{"compound": "orthorhombic TlAgHgTeSe", "space_group": "Pnma", "system": "temperature: 600", "method": "PET-OMat, anharmonic (SCPH), on a structure that the potential relaxed and DFT didn't", "vibrational free energy F_vib at T = 600 K (SCPH, ML potential) [meV per atom]": -311.1, "minimum T with no imaginary phonon modes (SCPH + MLIP) [K]": 0.0, "lattice anharmonicity σ at 600 K (SCPH with a machine-learned force field, zero-point effects omitted)": 0.62}